Simulation summary

formula	space group	functional	remark	result	observed
Li₂La₂Ge₃	No. 63	DFT (r2SCAN)	-	density ρ 5.56 g/cc; decomposition energy (negative if stable) -14 meV/atom; E_coh per atom 4.05 eV/atom; DOS at EF 0.16 per eV per atom	-
Ti2FeAl	Fm-3m	DFT-PBEsol	-	bulk modulus 139 GPa	-
Hg₃IrO₆	No. 167	DFT (r2SCAN)	-	density ρ 9.50 g/cc; decomposition energy (negative if stable) 89 meV/atom; E_coh per atom 3.02 eV/atom	-
Sr2Y2CP2	P4/mmm	DFT (r2SCAN)	the magnetic order is undecided	magnetic moment 0.0 μB per atom	-
BeSnP₂	No. 122	DFT (r2SCAN)	-	shear elastic modulus 55 GPa; Young's modulus of elasticity 134 GPa	-
Fe₂Co₂B	No. 38	DFT (r2SCAN)	-	density ρ 7.91 g/cc; decomposition energy (negative if stable) 71 meV/atom; E_coh per atom 5.17 eV/atom; DOS at EF 0.39 per eV per atom	-
InSbTe₂	No. 166	r2SCAN+rVV10	-	density ρ 6.49 g/cc; decomposition energy (negative if stable) 86 meV/atom; E_coh per atom 2.79 eV/atom; DOS at EF 0.05 per eV per atom	-
NiB₂O₄	No. 15	r2SCAN+U	-	magnetic moment 0.0 μB per atom	-
Cu₅AgP₂	No. 129	r2SCAN+rVV10	-	density ρ 7.48 g/cc; decomposition energy (negative if stable) 17 meV/atom; E_coh per atom 3.94 eV/atom; DOS at EF 0.34 per eV per atom	-
Cu2O(SeO3)	Cc	r2SCAN+U	-	largest site-resolved magnetic moment 0.68 Bohr magnetons; magnetization 0.00 T; energy gain of the FM state over the most stable alternative spin configuration -11 meV per magnetic atom	Cu2O(SeO3) (P213): ordered moment = 0.61 μB (for Cu, total ordered moment per Cu, two-sublattice ferrimagnetic model, neutron powder diffraction), saturation moment per atom = 0.151 μB (single crystal, 5 K, magnetometry)
MgWAg₂	No. 129	DFT (r2SCAN)	-	cell volume per atom 17 Å³ per atom	-
VGa₃Sn	No. 166	DFT (r2SCAN)	-	cell volume per atom 20 Å³ per atom	-
Ca₂Cu₂Te₃	No. 166	DFT (r2SCAN)	-	density ρ 5.34 g/cc; decomposition energy (negative if stable) 63 meV/atom; E_coh per atom 3.75 eV/atom	-
ScAlSiO5	P21/c	r2SCAN+rVV10	-	cell volume per atom 11 Å³ per atom	-
TiNb2S4	Pmma	r2SCAN+rVV10	-	magnetic moment 0.0 μB per atom	-
FeCoAs	No. 216	DFT (r2SCAN)	-	largest site-resolved magnetic moment 3.05 Bohr magnetons; magnetization 1.13 T; abs((N_↑ − N_↓)/(N_↑ + N_↓)) at EF 100 %; energy gain of the FM state over the most stable alternative spin configuration 125 meV per magnetic atom	-